Calculated properties

Calculations on Al2F3 (C2/m) with MS2 (remark: doubtful: it includes the strain energy of another functional's geometry) yield an E_f of -2.38 eV atom⁻¹.
With PBEsol+DMFT, we obtain for Zn2Pt2Co2ZrHf (P-4m2) a maximum dynamically screened moment of a d shell in the paramagnetic state of 0.716 μ_B, a largest instantaneous d-shell moment m_inst of 1.513 μ_B and a quasiparticle mass renormalisation of 2.152.
Calculations on CdAu5 (P-62m) with SevenNet-l3i5 (machine-learned potential) yield a stiffness matrix element C44 of 9.30 GPa, a Poisson's ratio from the Hill-averaged bulk and shear moduli of 0.453, an isotropic aggregate VP of 2.857 km/s, a S-wave velocity of the polycrystalline material of 0.842 km/s and a ΘD (elastic) of 107.9 K.
With r2SCAN, we obtain for Hg2CdMgSe4 (I-42m) ((110)-plane biaxial strain: +3%) an E_strained − E_unstrained of 11.89 meV per atom and a mean in-plane stress (negative in compression) of 2.271 GPa.
With PBEsol, we obtain for HfCs2F4I2 (I4/mmm) an atomic volume of 32.9 Å³/atom.
With PBEsol, we obtain for Rh2USi2 (Fmmm) ((110)-plane biaxial strain: +0.75%) a maximum distance from Si to its first-shell neighbors of 2.399 Å and a perpendicular strain ε⊥ along the (110) normal of -0.350 %.
Calculations on InSc2LuN4 (P2/m) with r2SCAN yield an atomic volume of 12.3 Å³/atom.
Calculations on anticotunnite magnesium silicide with SOGGA yield a density of states within about 0.4 eV of the Fermi energy of 0.236 states/eV per atom.
Calculations on PbGeP2 (I-42d) with PET-MAD-S 1.6 (machine-learned potential) (remark: without LO-TO splitting) yield a highest phonon wavenumber at q = 0 (without LO–TO splitting) of 371 1/cm.
With r2SCAN, we obtain for Pt2CoW (I4/mmm) (ISPIN = 1) a density of states within about 0.4 eV of the Fermi energy of 1.086 states/eV per atom.
With PBEsol, we obtain for tetragonal bilayer strontium ruthenate ((110)-plane biaxial strain: -1%) a magnetic moment per atom of 0.30 μB per atom.
Calculations on AlYCl6 (C2) with v2-sregTM yield a computed Eg (direct) of 4.826 eV.